Calculations on AgCu2Pt [P4mm] with optB86b-vdW yield a density of states within about 0.2 eV of the Fermi level of 0.345 states/eV per atom and a mean Fermi velocity of 8.053 10⁵ m/s.

Calculations on Hf2N4VZr [Pmm2] with TM yield a density of states within about 0.2 eV of the Fermi level of 0.454 states/eV per atom.

With BLYP, we obtain for MoPt2-type Pt2W (uniaxially strained by -2.25% along [100]) a density of states within about 0.2 eV of the Fermi level of 0.616 states/eV per atom, a mean Fermi velocity of 5.236 10⁵ m/s and a uniaxial stress, positive in tension of -7.397 GPa.

With vdW-DF2, we obtain for SeTe2Zn3 [Immm] a density of states within about 0.2 eV of the Fermi level of 0.502 states/eV per atom.